With r²SCAN, we obtain for Mg2MnPd6 [Pnma] a total magnetic moment per atom of 0.00 μB/atom.
With r²SCAN, we obtain for Cs₂HfO₃ [Cmcm] a total magnetic moment per atom of 0.00 μB/atom.